Computed values

Crystal & Symmetry & System & Method & Force from third-order IFCs as % of that from second-order IFCs at classical thermal displacements & Percent 4-phonon contribution to τ⁻¹ of heat-carrying phonons & Wigner coherence term as a percentage of total κL \\
\hline
Mg₂ScTaO₆ & #146 & at 600 kelvin & r²SCAN & 20 & 6 & 16 \\
Na₂ZnB₆O₁₁ & #15 & at 300 kelvin & r²SCAN & 12 & 32 & 43 \\
MnAl2O4 & Imma & at 600 K & r2SCAN+U & 20 & 8 & 13 \\
BaTm2O4 & Pnma & at 300 K & r²SCAN & 15 & 4 & 6 \\
CuNbO3 & P21/c & at 300 K & r²SCAN & 18 & 12 & 20 \\
double perovskite Sr₂InTaO₆ & - & at 300 kelvin & r²SCAN & 15 & 9 & 13 \\
CrZrO₄ & #13 & at 600 kelvin & r2SCAN+U & 18 & 7 & 17 \\
BaNb₄O₆ & #123 & at 600 kelvin & r²SCAN & 20 & 16 & 5 \\
AgZnPS₄ & #82 & at 300 kelvin & r²SCAN & 18 & 23 & 5 \\
epsilon-VO(PO₄) & #9 & at 600 kelvin & r²SCAN & 19 & 23 & 24 \\
V₂MoF₈ & #12 & at 300 kelvin & r2SCAN+U & 20 & 9 & 8 \\
CoMn₂O₆ & #12 & at 600 kelvin & r2SCAN+U+rVV10 & 18 & 8 & 1 \\